zinc-blende ZnS(110), with one H2S for each top Zn, a third of them split into SH and H, recoil ejection of Zn(SH) from the surface, recoil: 10.83 eV to whole Zn(SH), direction: outward normal, Zn-S bonds to surface: 3, depth of group's Zn below highest atom: 2.71 Å, cell: 1.22 nm², temperature: 0 K, one trajectory | r2SCAN molecular dynamics | magnetic moment within the Zn(SH)'s atomic spheres (at 275.52 fs) 0.38 μB